First-principles data

1. Sn2GeSi in R3m: SevenNet-l3i5 (machine-learned potential) average volume per atom 28 Å³/atom